Task: estimate the HSE06 result for CrIr7 [No. 225] ((111) plane strained biaxially by +3%, remaining dimensions unchanged).
Answer: calculated E_g 0.00 eV

Q: What does CAM-B3LYP give for C3H9ClGe [No. 11]?
A: The calculated minimum vertical band gap is 9.749 eV.

Task: estimate the MS1 result for CrFe5Al2 [No. 139] (uniaxially strained by -1.2% along [001]).
Answer: total magnetic moment per atom 0.55 Bohr magnetons per atom

Task: estimate the PBEsol result for ZnSbP [No. 160] (in the unit cell of HgSbP).
Answer: density of states N(E) averaged over approximately E_F ± 0.2 eV 0.383 states/eV per atom, average Fermi velocity 6.868 10⁵ m/s, C11 46.96 GPa, C12 4.30 GPa, C13 -17.36 GPa and C33 -39.18 GPa

Task: estimate the HSE06 result for GaAlSbAs [No. 25].
Answer: energy at which optical absorption first reaches 10 per micrometre 2.256 eV, optical reflectance for 589 nm light 34.69 %, index of refraction at 589 nm 3.839, optical extinction coefficient at a wavelength of 589 nm 0.310, index of refraction at 193 nm 1.241 and optical extinction coefficient at a wavelength of 193 nm 2.717

Task: estimate the PBEsol result for La3Pb7 [No. 65].
Answer: elastic-constant Debye temperature T_D 174.1 K

Task: estimate the HSE06 result for KAl6 [No. 221].
Answer: E_f 0.31 eV atom⁻¹

Q: What does r2SCAN give for In2AlGaSe4 [No. 1] (under biaxial strain of +0.8% in the (010) plane)?
A: The calculated minimum vertical band gap is 1.131 eV.